DFT results

Within PET-OMat-S (machine-learned potential), TeY5 (space group P4/mmm) is found to have an elastic constant C44 of 30.28 GPa, a Poisson's ratio (Hill average) of 0.290, a longitudinal speed of sound in a polycrystal of 3.693 km/s, a transverse speed of sound in a polycrystal of 2.008 km/s and an elastic Debye temperature of 212.5 K.
Within PET-OMat-S (machine-learned potential), RuIrNi2Si8 (space group P4/mmm) is found to have an elastic constant C44 of 53.27 GPa, a Poisson's ratio (Hill average) of 0.368, a longitudinal speed of sound in a polycrystal of 5.891 km/s, a transverse speed of sound in a polycrystal of 2.693 km/s and an elastic Debye temperature of 371.8 K.
CsCuK4O2Se (space group P4/mmm) was studied in MACE-MPA-0 (machine-learned potential), where its elastic constant C44 equals 3.39 GPa, its Poisson's ratio (Hill average) equals 0.316, its longitudinal speed of sound in a polycrystal equals 3.308 km/s, its transverse speed of sound in a polycrystal equals 1.716 km/s and its elastic Debye temperature equals 184.6 K.
AuC2Hf4Si (space group P-6m2) was studied in PET-MAD-S 1.6 (machine-learned potential), where its elastic constant C44 equals 78.57 GPa, its Poisson's ratio (Hill average) equals 0.295, its longitudinal speed of sound in a polycrystal equals 4.466 km/s, its transverse speed of sound in a polycrystal equals 2.408 km/s and its elastic Debye temperature equals 318.2 K.